DFT results

CsTaOBr2Cl2 (C2) was studied in HSE06 (remark: doubtful: it includes the strain energy of another functional's geometry), where its ΔH_mix relative to CsTaOCl4 (C2) and CsTaOBr4 (C2) equals -3.241 meV atom⁻¹.